First-principles data

| Compound | Space group | Method | States at the Fermi level [per eV per atom] |
|---|---|---|---|
| CuBi<sub>2</sub> | C2/m, No. 12 | r²SCAN+rVV10 | 0.39 |